{"formula": "In₂Ga₃P₄As", "sg": "Cm", "xc": "PET-OMat-S (machine-learned potential)", "ΘD (elastic) [K]": 335.3}
{"formula": "Cd₃HgS₄", "sg": "Amm2", "xc": "PBEsol", "ΘD (elastic) [K]": 146.6}